compound & space group & case & theory & remark & result \\
\hline
amorphous SiO$_{2}$ with a surface OH density of 4.1 nm⁻² & - & band of the O-H stretch of hydrogen-bonded OH bonded to Si (the lower in wavenumber of 2 such; one mode per cell) at the reacting site before the step O-H* + Hf(NEtMe)4 → O-Hf(NEtMe)3* + HNEtMe, simulation cell of 1.5 nm² & PBEsol & such values missed their lab check in r2SCAN+rVV10; one small patch, and a learned potential made the glass & harmonic wavenumber 3166 cm-1 \\
surface reaction cyclo[CCH(O)CH$_{2}$CH$_{2}$CCHCH$_{2}$CH](ads) → cyclo[CCH(O)CH$_{2}$CH$_{2}$CCHCHCH](ads) + H(ads) on Rh(211) & - & - & RPBE//rev-vdW-DF2 & not checked against measurements & reaction energy (each species adsorbed separately) -0.57 eV \\
gaseous SiF2ClI & - & name: chlorodifluoroiodosilane & ωB97M-V//ωB97X-D3(BJ) & - & I 5p share of the orbital emptied by vertical ionization 91 %; Cl 3p share of the orbital emptied by vertical ionization 6 %; root-mean-square radius of the orbital emptied by vertical ionization 1.7 Å \\
diamond cubic Si & Fd-3m & interstitial Ta, charge +2, spin 3/2, about Td symmetry, nucleus: Si with 4 Si at 2.34 to 2.44 Å and 1 Ta at 2.49 Å, 2.49 Å from the atom with the most spin, mean of 4 alike & DD-PBE0 on HSE06 geometries & sensitive to the k-mesh & net spin on the atom (in its Voronoi cell) 0.079 electrons \\
NbP & I4$_{1}$md & free-standing [100] nanowire (d = 0.61 nm), modeled as a periodic Nb$_{3}$P$_{3}$ cell of 6 atoms & PBEsol + non-self-consistent spin-orbit coupling on rescaled r2SCAN geometries & - & density of states at the Fermi level 0.657 states/(eV atom) \\
intermediate in the aqueous cleavage of the Si-C bond of Si(CH2SiH3)2F-CH2SiH3 (a cluster model of SiC or SiCO) by F⁻ & - & 3 further explicit waters, etchant at 1 mol/L, associative path; at this point: adduct & B3LYP-D4/C-PCM & - & Si-C distance (bond to the leaving group) 1.891 Å \\
the reaction WOF4* + BH2* → WOF3* + BH2F* on W(110) & - & - & harmonic transition-state theory on rev-vdW-DF2 & this method missed its lab check on barriers & log10 of the forward rate constant in s⁻¹ (200 °C, per site at unit coverages) 4.1; log10 of the forward rate constant in s⁻¹ (300 °C, per site at unit coverages) 5.6; log10 of the forward rate constant in s⁻¹ (400 °C, per site at unit coverages) 6.6; log10 of the backward rate constant in s⁻¹ (300 °C, per site at unit coverages) 1.2 \\
gaseous GaCl2(dmp) & - & name: dichloro(3-dimethylaminopropyl)gallium & ωB97X-D3(BJ) & - & Hirshfeld charge on the Ga atom 0.40 e; Hirshfeld charge on each Cl atom -0.27 e; Hirshfeld charge on the 3-dimethylaminopropyl ligand 0.16 e \\